First-principles data

HSE06 run on Al-for-Sn substitution in suspended single-layer SnS with puckered (phosphorene-like) structure finished: stable charge state at midgap Fermi level = 1 e, upper end of the range of stable charges = 1 e, minimum stable charge state = -1 e
r²SCAN+rVV10 run on substitutional C at an inner N site in a freestanding WSi2N4 monolayer finished: stable charge state at midgap Fermi level = -1 e
HSE06 run on Y on B's site in free-standing monolayer h-BN finished: stable charge state at midgap Fermi level = 0.00 e, upper end of the range of stable charges = 0.00 e, minimum stable charge state = -1 e
dielectric-dependent range-separated hybrid r²SCAN run on Ti replacing one Mo atom in an isolated Janus MoSSe monolayer of 2H type finished: stable charge state at midgap Fermi level = -1 e, upper end of the range of stable charges = 1 e, minimum stable charge state = -2 e
r²SCAN+rVV10 run on In on S's site in free-standing monolayer 1T-HfS2 (remark: a further charge may be stable) finished: stable charge state at midgap Fermi level = 2 e
HSE06 run on Al on P's site in free-standing monolayer phosphorene finished: stable charge state at midgap Fermi level = 0.00 e, sole thermodynamically stable charge = 0.00 e
HSE06 run on Ru on W's site beside an adatom of H in free-standing monolayer 2H-WS2 finished: stable charge state at midgap Fermi level = 0.00 e, upper end of the range of stable charges = 1 e, minimum stable charge state = -1 e
rev-vdW-DF2 run on Ta_W defect in freestanding single-layer 2H-WSe2 at −2% biaxial strain finished: stable charge state at midgap Fermi level = -1 e